Simulation summary

crystal, case, theory, remark, result
H_O in low-density a-InGaZnO4 (5.24 g/cm³), -, HISS, a learned potential made the glass; not checked against measurements, "σ of the lowest single-hop energy barrier over sites, metal-bound H → hydroxyl, charge +1 0.36 eV"
non-crystalline In-Ga oxide of metal composition In:Ga = 2:1, "Ga atom (bonded to 5 O at 1.85 to 2.07 Å), defect-free, quenched sample 5", HSE06 on r²SCAN geometries, such values missed their lab check; a learned potential made the glass, C_Q (e²qQ/h) of ⁷¹Ga 13.9 MHz